Task: estimate the r²SCAN result for HfN (Fm-3m) (in tension along [111], other stresses relaxed).
Answer: true tensile stress (at 15% tensile strain) 47.7 GPa and true tensile stress (at 17.5% tensile strain) 55.1 GPa

Task: estimate the PBEsol result for CuAl2 (I4/mcm, tetragonal) (C16, tension ∥ [001], all other σij = 0) (remark: the structure may change to another form before the highest stress).
Answer: true tensile stress (at 6.9% tensile strain) 6.47 GPa, true tensile stress (at 7.5% tensile strain) 6.50 GPa, true tensile stress (at 8.8% tensile strain) 6.66 GPa, true tensile stress (at 10% tensile strain) 7.56 GPa, true tensile stress (at 11.2% tensile strain) 8.38 GPa and true tensile stress (at 11.9% tensile strain) 8.26 GPa

Task: estimate the RPBE result for GaN (F-43m, cubic) (stretched along [110], otherwise unconstrained).
Answer: true tensile stress (at 15% tensile strain) 25.1 GPa, true tensile stress (at 17.5% tensile strain) 26.9 GPa, true tensile stress (at 20% tensile strain) 28.1 GPa, true tensile stress (at 22.5% tensile strain) 28.8 GPa, true tensile stress (at 25% tensile strain) 29.2 GPa and true tensile stress (at 27.5% tensile strain) 29.2 GPa

Task: estimate the RPBE result for an ordered alloy with Te substituting for 1 of 8 As atoms in GaAs (F-43m, cubic) (F-43m Ga8As7Te cell, zero net charge, [111] tensile loading, transverse and shear stresses relaxed).
Answer: true tensile stress (at 1% tensile strain) 0.48 GPa, true tensile stress (at 2.5% tensile strain) 1.64 GPa, true tensile stress (at 5% tensile strain) 3.50 GPa, true tensile stress (at 7.5% tensile strain) 5.17 GPa, true tensile stress (at 10% tensile strain) 6.52 GPa and true tensile stress (at 12.5% tensile strain) 7.41 GPa